Computed values

MgGeTeO$_{6}$ (P$\bar{3}$1c, trigonal) was studied in r²SCAN+rVV10, where its modulus of elasticity in shear equals 82 GPa and its elastic modulus (E) equals 208 GPa.
Within r²SCAN, yttrium niobium carbide (YNb$_{2}$C$_{3}$) (P$\bar{3}$m1, trigonal) is found to have a volumetric mass density of 6.86 g/cm^3, an atomisation energy per atom of 7.23 eV atom⁻¹ and a density of states at the Fermi energy of 0.309 per eV per atom.